First-principles data

Cr5O12 in Pbcn was studied in r²SCAN+U, where its V/N equals 11.9 Å3/atom.
Zr5BSb3 in P6_3/mcm was studied in DFT (r2SCAN), where its V/N equals 20.1 Å3/atom.